formula, case, functional, remark, result
surface reaction TiNF₃(ads) → TiF₃(ads) + N(ads) on TiN(100) with mixed N/Ti termination, -, harmonic transition-state theory on optB88-vdW//rev-vdW-DF2, the same calculation in rev-vdW-DF2 missed its lab check on barriers; the saddle has no imaginary mode on a rigid slab, base-10 logarithm of the forward reaction rate constant in s⁻¹ at 200 °C -15.1; base-10 logarithm of the forward reaction rate constant in s⁻¹ at 300 °C -9.9; base-10 logarithm of the forward reaction rate constant in s⁻¹ at 400 °C -6.3; log10 of the backward rate constant in site⁻¹ s⁻¹ at 300 °C and unit coverages 13.1
an isolated pair of neutral C and Rb atoms, "lowest electronic state found, relative to the separate atoms", scalar-relativistic ωB97M-V, not checked against measurements, pair potential V(r) at r = 0.125 Å 10427.9 eV; pair potential V(r) at r = 0.15 Å 7517.0 eV; pair potential V(r) at r = 0.2 Å 4342.8 eV; pair potential V(r) at r = 0.25 Å 2802.8 eV; pair potential V(r) at r = 0.3 Å 1914.8 eV; pair potential V(r) at r = 0.35 Å 1323.1 eV
"Br⁻ formation from gaseous SiFClBr by electron-induced ion-pair dissociation, leaving SiFCl⁺", -, CCSD(T)//ωB97X-D3(BJ), not checked against measurements, thermochemical reaction threshold ΔE(0 K) 8.83 eV
adsorbed AlI₃ on Al/Sc-terminated Al₃Sc(111), -, RPBE//rev-vdW-DF2, the same calculation in rev-vdW-DF2 missed its lab check, "surface binding energy of the adsorbate, E_b (negative if bound) -1.27 eV; formation energy referenced to solid Al and gas-phase HI and H₂ -3.95 eV"